r2SCAN+rVV10 with HSE06 band edges predicts that LaSeF(0001) [P6₃/mmc] on a MoTe₂(0001) [P6₃/mmc] substrate has a valence band lineup (film measured from the substrate) of 0.522 eV and a conduction band lineup (film measured from the substrate) of 1.76 eV.
r2SCAN+rVV10 gives Ir(111) [Fm3̄m]/GeSb₂Te₄(0001) [R3̄m] (remark: this method failed a lab check: work of separation) an ideal work of separation of 1.74 J/m^2.
r2SCAN+rVV10 gives P-31c Ti6O(10-10) on Pmmn CrSBr(001) a shortest film–substrate distance of 2.63 angstrom and an interfacial dipole shift of -2.17 eV.
r2SCAN+rVV10 with HSE06 band edges gives monolayer MoSi2N4 on NiTe2 (remark: this method failed a lab check: a barrier's change between two contacts, against spectra) an n-type SBH of 0.958 eV and a p-type SBH of 1.42 eV.
r2SCAN+rVV10 with HSE06 band edges predicts that GaP(110) [F4̄3m] on a Bi₂O₂Te(101) [I4/mmm] substrate has a valence band lineup (film measured from the substrate) of -0.458 eV and a conduction band lineup (film measured from the substrate) of 1.55 eV.
r2SCAN+rVV10 predicts that NbGe₂(101̄0) [P6₂22]/ScNi₂(110) [Fd3̄m] has an ideal work of separation of 4.04 J/m^2, a shortest film–substrate distance of 2.28 angstrom and a contact potential difference (CPD) of -0.438 eV.
r2SCAN+rVV10 gives 1L-HfSe₂ in contact with Pd(110) a work of adhesion W_adh for rigid separation of 1.40 J/m^2, a monolayer–substrate separation of 2.09 angstrom, a contact work function of 4.85 eV and a shift of the vacuum level caused by the 2D overlayer of 0.207 eV.
r2SCAN+rVV10 predicts that SnO₂(101) [P4₂/mnm]/Ca₂SnO₄(010) [Pbam], fit 3 has an ideal work of separation of 1.48 J/m^2, a shortest film–substrate distance of 2.05 angstrom and an interfacial dipole shift of 2.36 eV.
r2SCAN+rVV10 predicts that Fm-3m PtSn2(110) on Fm-3m TaN(100) has an ideal work of separation of 1.62 J/m^2, a shortest film–substrate distance of 2.64 angstrom and a contact potential difference (CPD) of 1.49 eV.
HSE06 + spin-orbit coupling predicts that the In₀.₀₆₂₅Ga₀.₉₃₇₅As₀.₁₈₇₅Sb₀.₈₁₂₅–In₀.₅Al₀.₅As₀.₇₅Sb₀.₂₅ heterointerface, pseudomorphic on In₀.₀₆₂₅Ga₀.₉₃₇₅Sb(001) has a conduction band lineup (second layer measured from the first layer) of 0.0456 eV, a valence band lineup (first layer measured from the second layer) of 0.511 eV, a theoretical band gap E_g of the first layer of 0.290 eV and a theoretical band gap E_g of the second layer of 0.847 eV.
r2SCAN gives the NbSi₂/In₂AsP(110) interface a γ_int of 1.43 J/m^2.
r2SCAN+rVV10 with HSE06 band edges predicts that Fm-3m Al(100) on I-42d CuAlTe2(103), fit 4 (remark: this method failed a lab check: a barrier's change between two metals on one substrate) has an n-type SBH of 1.39 eV and a p-type SBH of 0.723 eV.
r2SCAN+rVV10 predicts that F-43m ZnTe(110) on R-3m B6P(10-11) has an ideal work of separation of 1.56 J/m^2, a shortest film–substrate distance of 2.05 angstrom and an interfacial dipole shift of -1.07 eV.
PBEsol predicts that LiNpSb₂ (P4/nmm, no. 129) has a f → unoccupied band transition energy within Hubbard-I of 1.3 eV.
r2SCAN+rVV10 gives GaAs(110) [F4̄3m]/Sr₂Ta₂O₇(010) [Cmcm] an ideal work of separation of 0.769 J/m^2, a shortest film–substrate distance of 2.10 angstrom and an interfacial dipole shift of 1.51 eV.
r2SCAN+rVV10 gives MnAs(101̄1) [P6₃/mmc]/ZrS₂(0001) [P3̄m1] (remark: this method failed a lab check: work of separation) an ideal work of separation of 0.895 J/m^2.
r2SCAN+rVV10 gives Pt(100) [Fm3̄m]/MnAl(001) [P4/mmm] an ideal work of separation of 6.61 J/m^2, a shortest film–substrate distance of 2.56 angstrom and a contact potential difference (CPD) of 1.41 eV.
r2SCAN+rVV10 with HSE06 band edges predicts that SrP(101̄0) [P6̄2m] on a Lu₂O₃(110) [Ia3̄] substrate has a valence band lineup (film measured from the substrate) of 3.45 eV and a conduction band lineup (film measured from the substrate) of -1.13 eV.
r2SCAN+rVV10 with HSE06 band edges gives P6/mmm CoSn(0001) on P63/mmc WSe2(0001) (remark: this method failed a lab check: a barrier's change between two metals on one substrate) an n-type SBH of 0.545 eV and a p-type SBH of 0.870 eV.
r2SCAN+rVV10 predicts that Cu₂SiSe₃(010) [Cc]/Si(110) [Fd3̄m] has an ideal work of separation of 2.15 J/m^2, a shortest film–substrate distance of 2.23 angstrom and an interfacial dipole shift of -0.00853 eV.
r2SCAN+rVV10 predicts that 1L-BiOI in contact with Nb(110) (remark: the sheet didn't stay whole) has a work of adhesion W_adh for rigid separation of 0.975 J/m^2, a monolayer–substrate separation of 2.55 angstrom, a contact work function of 4.61 eV and a shift of the vacuum level caused by the 2D overlayer of -0.456 eV.
r2SCAN+rVV10 gives In(001) [I4/mmm]/Ba₂ZrS₄(001) [I4/mmm] (remark: this method failed a lab check: work of separation) an ideal work of separation of 0.508 J/m^2.
r2SCAN+rVV10 gives TiN(100) [Fm3̄m]/GaO₂H(100) [Pnma] a shortest film–substrate distance of 2.23 angstrom and an interfacial dipole shift of -0.593 eV.
r2SCAN+rVV10 with HSE06 band edges predicts that ScN(100) [Fm3̄m] on a CuInO₂(011̄2) [R3̄m] substrate has a valence band lineup (film measured from the substrate) of 0.485 eV and a conduction band lineup (film measured from the substrate) of -0.278 eV.
r2SCAN predicts that Ag₇Sn (Fm3̄m, no. 225) has a shear elastic modulus of 28 GPa and a Young's modulus E of 76 GPa.
r2SCAN+rVV10 with HSE06 band edges gives the 2D heterostructure HfNCl/GeSe (remark: this method failed a lab check: barrier for holes) a valence band lineup (bottom layer measured from the top layer) of 2.48 eV.
r2SCAN+rVV10 gives C(0001) [P6₃/mmc]/CaPtF₆(011̄2) [R3̄] (remark: this method failed a lab check: work of separation) an ideal work of separation of 0.195 J/m^2.
r2SCAN predicts that the GdSi₂/Ge(001) interface has a γ_int of -0.186 J/m^2.
r2SCAN+rVV10 predicts that HfTe₃(001) [P2₁/m]/MgCl₂(0001) [P3̄m1] (remark: this method failed a lab check: work of separation) has an ideal work of separation of 0.206 J/m^2.
r2SCAN+rVV10 with HSE06 band edges gives Pd₄Se(001) [P4̄2₁c]/BiVO₄(010) [Pbcn] (remark: this method failed a lab check: a barrier's change between two metals on one substrate) an n-type SBH of 0.627 eV and a p-type SBH of 2.92 eV.
r2SCAN+rVV10 predicts that CaAgP(101̄0) [P6̄2m]/InP(111)B [F4̄3m] has an ideal work of separation of 1.68 J/m^2, a shortest film–substrate distance of 2.20 angstrom and an interfacial dipole shift of -1.51 eV.
r2SCAN with HSE06 band edges predicts that the Pd/ZnTe(110) interface (remark: this method failed a lab check: a barrier's change between two contacts on one III–V crystal; this method failed a lab check: a barrier's change between two nitrides or other such compounds on Si or Ge) has an n-type SBH of 1.28 eV and a p-type SBH of 0.683 eV.